According to transition-state theory on optB88-vdW//r2SCAN+rVV10 (no better than guessing on published processes), the initial uptake of PCl3 with no inhibitor on Si(100) (bare, buckled dimers, p(2×2)) vs. HfO2 (amorphous, 6.7 OH nm⁻²) (precursor partial pressure 10 Pa) (remark: r2SCAN+rVV10 missed its lab check on sticking probabilities; first steps on ideal surfaces, not a film's selectivity; one patch of a glass that a learned potential made; the limits are for a further step that takes 1 s or no time; this approach missed its lab check on selectivity; uptake on bare Si may be too high) has a decadic logarithm of the rate of uptake on adsorbate-free Si normalised to that on HfO2 (lower bound, 400 °C) of 2.3, a decadic logarithm of the rate of uptake on adsorbate-free Si normalised to that on HfO2 (lower bound, 500 °C) of 2.7, an upper bound on log10 of the ratio of the uptake rate on bare Si to that on HfO2 at 400 °C of 3.5 and an upper bound on log10 of the ratio of the uptake rate on bare Si to that on HfO2 at 500 °C of 3.7.